Computed values

With r²SCAN+rVV10, we obtain for Cs5Cu3Sn2S8 [P1] a shear modulus of 7 GPa and an elastic modulus (E) of 17 GPa. Calculations on CsHf₂N₃ [I4/mmm] with r2SCAN meta-GGA yield a magnetic moment of 0.0 μ_B/atom. With r2SCAN meta-GGA, we obtain for CdGaAlGeP₄ [I4̄] a calculated E_g^dir of 1.14 eV and a bandgap calculated with spin–orbit coupling (SOC) of 1.04 eV. With r2SCAN meta-GGA, we obtain for SiO₂ [P2₁2₁2₁] an ε_elec from r2SCAN of 2.14. Measurements on SiO2 (amorphous) find an electronic permittivity of 2.13 (293 K, square of refractive index). Calculations on YFeGe₂ [P2₁/m] with r2SCAN meta-GGA yield a ΔH_f of -0.5 eV atom⁻¹. Calculations on K₂TlGaTe₄ [I4̄2m] with HSE06 hybrid DFT yield a calculated band gap E_g of 1.0 eV. Calculations on WMo₂O₈ [C2/m] with r²SCAN+U+rVV10 yield a cell volume per atom of 13 Å^3/atom. With r2SCAN meta-GGA, we obtain for Rb₂Sc₁₂Ge₃S₁₂ [C2/m] a density of 3.46 g/cm^3, a ΔE vs. competing phases of 3 meV atom⁻¹, an E_coh of 5.22 eV atom⁻¹ and a DOS at E_F of 0.14 per eV per atom. Calculations on CsY₃Ga₂Te₄ [P2/m] with r²SCAN+rVV10 yield a cell volume per atom of 36 Å^3/atom. Calculations on PtSiS [P213] with GGA-PBEsol yield a density of 8.83 g/cm^3 and a ΔE vs. competing phases of 29 meV atom⁻¹. Calculations on Sn on Sb's site in MgSb2S4 [Pnma] with r²SCAN, against HSE06's band edges yield a donor ionization energy of 1.27 eV, an acceptor ionisation energy (E_A − E_V) of 0.70 eV, a deepest defect level measured from the nearest band edge of 0.70 eV and a defect capture barrier E_b (classical) of 0.35 eV. With r2SCAN meta-GGA, we obtain for Nb₂Mo₄C₅ [C2/m] a ΔH_f of -0.2 eV atom⁻¹. With HSE06 hybrid DFT, we obtain for RbCuSc₂O₄ [P6̄m2] a magnetic moment of 0.0 μ_B/atom. With r2SCAN meta-GGA, we obtain for IrB [P6̄m2] a density of 15.67 g/cm^3, a ΔE vs. competing phases of 44 meV atom⁻¹, an E_coh of 6.84 eV atom⁻¹ and a DOS at E_F of 0.41 per eV per atom. Calculations on Rh₃PdIn₄ [I4/mmm] with r²SCAN+rVV10 yield a magnetic moment of 0.0 μ_B/atom. Calculations on CsAlO₂ [Fd3̄m] with r2SCAN meta-GGA yield a shear modulus of 53 GPa and an elastic modulus (E) of 135 GPa.